Computed values

formula	space group	method	calculated band-gap energy [eV]
Ca3BiBrCl2	P4/mmm	DD-r2SCANH	3.31